DFT results

- inverse perovskite AlTi₃N: r2SCAN meta-GGA K0 174 GPa
- TiPdSn (P-4m2): GGA-PBEsol ρ 7.88 g/cc, decomposition energy (negative if stable) 38 meV/atom
- monoclinic Ta₂HfMg₃Nd₂La₂Ba₂O₁₈ (P2₁/c), temperature: 600: Boltzmann equation in r2SCAN orientationally averaged κ_lat at 600 K from r2SCAN 1.45 W/m-K, average phonon linewidth-to-frequency ratio at 600 K from the Boltzmann transport equation with r2SCAN 7.37 %, off-diagonal fraction κOD/κL at 600 K (BTE, r2SCAN) 52.78 %
- tetragonal InBe₂Pt₂ (I4/mmm): r2SCAN meta-GGA magnetization M 0.0 μB/atom
- cubic TiRu₂Ge (Fm3̄m): r2SCAN meta-GGA formation enthalpy -0.8 eV per atom
- ScOs3C (Pm-3m): r2SCAN meta-GGA formation enthalpy -0.1 eV per atom
- GaSi4C4N (R3m), temperature: 300: Boltzmann equation in PET-MAD, on a structure that the potential relaxed and DFT didn't average lattice thermal conductivity at 300 K from the Boltzmann transport equation with a machine-learned potential 158.43 W/m-K, phonon thermal conductivity in the direction of highest conductivity at 300 K from Boltzmann transport calculations with an ML potential 199.40 W/m-K, smallest principal value of the MLIP-based BTE lattice thermal conductivity tensor at 300 K 76.47 W/m-K, max/min LTC anisotropy at 300 K (MLIP-BTE) 2.61, directionally averaged lattice thermal conductivity κL of the isotopically pure crystal at 300 K from the phonon BTE with an ML potential 174.18 W/m-K, phonon ⟨Γ/ω⟩ at 300 K (MLIP, BTE) 0.20 %
- triclinic Al₁₁O₁₅N (P1): r2SCAN+rVV10 ρ 3.71 g/cc, decomposition energy (negative if stable) 60 meV/atom, cohesive energy 6.47 eV per atom
- hexagonal In₂SrAs₂ (P6₃/mmc): HSE06 hybrid DFT computed band gap Eg 0.3 eV
- AcCoC2 (P41): r2SCAN+rVV10 K0 145 GPa
- LiGa6Si (Imma), (010) surface: r2SCAN+rVV10 E_vac − EF 4.6 eV
- triclinic Zn₈N₈H₁₆ClF₇ (P1): r2SCAN meta-GGA hydrostatic piezoelectric strain constant 18.3 pC/N, highest piezoelectric charge constant in shear 39.8 pC/N, max. thickness-shear k² 15.5 %